Calculated properties

Stillinger-Weber (force field) run on Hg3Te5Zn2 (No. 119), -1.2% uniaxial deformation along [001] finished: energy relative to the unstrained cell = 0.510 meV/atom, uniaxial stress, positive in tension = -0.430 GPa
GGA-PBEsol run on Au5In (No. 155) finished: phonon-limited resistivity at 300 K = 8.1 μΩ cm